orthorhombic EuH₂ (space group Pnma); DFT-r2SCAN (remark: doubtful: it includes the strain energy of another functional's geometry); energy of formation -0.69 eV/atom